Simulation summary

| Formula | Case | Theory | Remark | Result |
|---|---|---|---|---|
| rutile TiO2 supercell (16 formula units) with 1 Zn substituting for Ti and 2 F for O | most stable configuration found, cell and ions fully relaxed, Cm symmetry | DFT (PBEsol) | not checked against measurements | ω_min of the optical phonons at Γ (48-atom cell, nonanalytic term excluded) 42 cm^-1; highest long-wavelength optical phonon frequency (48-atom cell, no longitudinal-transverse splitting) 804 cm^-1 |
| SrTiO3 (perovskite, 8 f.u. cell, 2 Bi in place of Sr, 2 Sc in place of Ti) | one SQS, stress-free, space group Cc | DFT (PBEsol) | not checked against measurements | ω_min of the optical phonons at Γ (40-atom cell, nonanalytic term excluded) 41 cm^-1; highest long-wavelength optical phonon frequency (40-atom cell, no longitudinal-transverse splitting) 791 cm^-1 |